DFT results

- La2FeAlO6 (space group Fm-3m), at 7.5 GPa: r²SCAN magnetic moment 0.5 μB/atom
- Ba2SrHf3O9 (barium strontium hafnium oxide) (space group Pmm2): MACE-MPA-0 (machine-learned potential) formation energy -3.5 eV/atom
- hafnium triselenide (HfSe3), two-dimensional structure: WC (remark: without LO-TO splitting) highest zone-center phonon 280 cm-1
- Ge3 S2 Se2 Sn1 (space group Pm): GLLB-SC calculated smallest direct gap 1.698 eV
- InB7N8 (space group Cmm2), at 8 GPa: LDA (remark: doubtful) hole mass (harmonic mean over directions) 0.706 m_e
- Al2PAs (space group P3m1): LDA volume 21 Å³/atom
- B1 C2 Er1 Fe3 (space group P6_3/mmc): GGA-PBE formation energy 0.0 eV/atom
- Sr2TiTaO6 (strontium titanium tantalum oxide) (space group P4/mmm): MACE-MPA-0 (machine-learned potential) volume 13 Å³/atom
- Al1 B1 N2 (space group P3m1), pressurized to 6 GPa: r2SCAN+rVV10 calculated smallest direct gap 1.501 eV
- hunchunite (Au2Pb), ε_biax = -1.6% in the (001) plane: r²SCAN (remark: doubtful: the k-mesh, or the interpolation on it, may be too coarse; without LO-TO splitting) highest zone-center phonon 180 cm-1
- Ge1 Sc2 Se2 Te2 (space group I-4m2), +0.75% [100] uniaxial strain: r²SCAN lattice constant c 11.57 Å, density 5.105 g/cm³, mean distance to the nearest neighbour 2.796 Å, shortest distance from Se to its first shell of neighbours 2.740 Å, longest distance from Se to its first shell of neighbours 2.861 Å, mean transverse strain -0.096 %
- fcc hafnium: rSCAN (remark: doubtful: it includes the strain energy of another functional's geometry) energy relative to the hcp structure 84.96 meV/atom